K2NaAlF6 (Fm-3m), neutral F vacancy, 40-atom cell; PBE+D3; computed largest spacing between adjacent energy levels near the Fermi level 5.146 eV; computed energy of the lowest unoccupied state relative to the highest occupied state 1.082 eV
HfSSe, I substituting for S in a sheet, 25% I; r²SCAN; computed largest spacing between adjacent energy levels near the Fermi level 1.071 eV; computed energy of the lowest unoccupied state relative to the highest occupied state 0.000 eV
CoTi, (110)-oriented film, thickness ≈ 8 Å; PBEsol; DOS within ~0.2 eV of E_F 0.877 states/eV per atom
CdHgZnTe3 (010) surface (Imm2, #44), 4.5 Å thick film; PBEsol; surface energy 0.2 J/m^2